Calculated properties

compound & system & functional & remark & result \\
\hline
the aqueous equilibrium [Ru(C2H4NO2)2(H2O)2]⁺ ⇌ [Ru(C2H4NO2)2(OH)(H2O)] + H⁺ & ligand, in any protonation state: glycinate & PBE0-D3(BJ)/SMD//B3LYP-D4 with no outer waters and a literature proton hydration energy & the same calculation in ωB97M-V/SMD missed its lab check; the method's mean absolute error on like measurements is 4.1 log units & acidity constant pK_a at 25 °C 4.5 \\
reaction [Co(H3SiO4)(H2O)5]²⁺ ⇌ [Co(H3SiO4)(OH)(H2O)4]⁺ + H⁺ in aqueous solution & ligand, in any protonation state: silicate & ωB97M-V/SMD//B3LYP-D4 with no outer waters and a literature proton hydration energy & this method missed its lab check; the method's mean absolute error on like measurements is 4.1 log units & acidity constant pK_a at 25 °C -2.9; ΔrG° at 25 °C -16.6 kJ/mol \\
[MoOF(OH)3(H2O)]⁻ = [MoOF(OH)4]²⁻ + H⁺ (aqueous) & - & ωB97M-V/C-PCM//B3LYP-D4 with no outer waters and a literature proton hydration energy & the same calculation in ωB97M-V/SMD missed its lab check & acidity constant pK_a at 25 °C 17.4 \\
aqueous-phase deprotonation step [Mg(SO4)(H2O)5] → [Mg(SO4)(OH)(H2O)4]⁻ + H⁺ & ligand, in any protonation state: sulfate & r2SCAN-D4/SMD//B3LYP-D4 with 12 explicit outer waters & the same calculation in ωB97M-V/SMD missed its lab check; the method's mean absolute error on like measurements is 2.6 log units & acidity constant pK_a at 25 °C 8.5 \\
reaction [Au(C2H8NO)(OH)(H2O)2]³⁺ = [Au(C2H6NO)(H2O)2]²⁺ + H2O + H⁺ in water & ligand, in any protonation state: ethanolamine & DLPNO-CCSD(T)/CBS//B3LYP-D4 plus ωB97M-V/SMD solvation with no outer waters and a literature proton hydration energy & the same calculation in ωB97M-V/SMD missed its lab check; the method's mean absolute error on like measurements is 4.4 log units; a structure keeps a stray imaginary mode & acidity constant pK_a at 25 °C -16.3 \\
the aqueous equilibrium [Cd(C3H2O4)(H2O)6] ⇌ [Cd(C3H2O4)(OH)(H2O)3]⁻ + 2 H2O + H⁺ & ligand, in any protonation state: malonate & LC-ωPBE-D3(BJ)/SMD//B3LYP-D4 with no outer waters and a literature proton hydration energy & the same calculation in ωB97M-V/SMD missed its lab check; the method's mean absolute error on like measurements is 4.1 log units & acidity constant pK_a at 25 °C 10.0 \\
the aqueous equilibrium [Au(C3H3O4)(H2O)] ⇌ [Au(C3H3O4)(OH)]⁻ + H⁺ & ligand, in any protonation state: malonate & ωB97M-V/SMD//B3LYP-D4 with 12 explicit outer waters plus a DLPNO-CCSD(T) correction found without them & the same calculation in ωB97M-V/SMD missed its lab check; the method's mean absolute error on like measurements is 1.9 log units & acidity constant pK_a at 25 °C 5.2 \\
[Cu(C2H8N2)(H2O)3]²⁺ = [Cu(C2H8N2)(OH)(H2O)]⁺ + H2O + H⁺ (aqueous) & ligand, in any protonation state: ethylenediamine & ωB97M-V/SMD//B3LYP-D4 with 12 explicit outer waters & this method missed its lab check; the method's mean absolute error on like measurements is 1.6 log units & acidity constant pK_a at 25 °C 5.4; ΔrG° at 25 °C 30.9 kJ/mol \\
[Fe(NO3)(H2O)5]⁺(aq) = [Fe(NO3)(OH)(H2O)4](aq) + H⁺(aq) & ligand, in any protonation state: nitrate & r2SCAN-D4/SMD//B3LYP-D4 with 12 explicit outer waters & the same calculation in ωB97M-V/SMD missed its lab check; the method's mean absolute error on like measurements is 2.6 log units & acidity constant pK_a at 25 °C 2.6 \\
reaction [BaF(H2O)7]⁺ ⇌ [BaF(OH)(H2O)4] + 2 H2O + H⁺ in aqueous solution & - & PBE0-D3(BJ)/SMD//B3LYP-D4 with no outer waters and a literature proton hydration energy & the same calculation in ωB97M-V/SMD missed its lab check; the method's mean absolute error on like measurements is 4.1 log units & acidity constant pK_a at 25 °C 16.8 \\
the aqueous equilibrium [Pb(HSO4)(H2O)5]⁺ ⇌ [Pb(SO4)(H2O)3] + 2 H2O + H⁺ & ligand, in any protonation state: sulfate & DLPNO-CCSD(T)/CBS//B3LYP-D4 plus ωB97M-V/SMD solvation with no outer waters and a literature proton hydration energy & the same calculation in ωB97M-V/SMD missed its lab check; the method's mean absolute error on like measurements is 4.4 log units & acidity constant pK_a at 25 °C -3.8 \\
reaction [Ru(C2H8N2)(H2O)4]²⁺ ⇌ [Ru(C2H8N2)(OH)(H2O)3]⁺ + H⁺ in aqueous solution & ligand, in any protonation state: ethylenediamine & PBE0-D3(BJ)/SMD//B3LYP-D4 with no outer waters and a literature proton hydration energy & the same calculation in ωB97M-V/SMD missed its lab check; the method's mean absolute error on like measurements is 4.1 log units & acidity constant pK_a at 25 °C 12.6 \\